First-principles data

1. monoclinic Ge2HfO8Zr (space group No. 6): MACE-MPA-0 (machine-learned potential) volume 11.3 Å³/atom
2. trigonal Cd2HgS4Zn (space group No. 156), P3m1-type order, 20% pairs of dissimilar atoms: PET-OMAD-S+D3(BJ) (machine-learned potential) volume 22.8 Å³/atom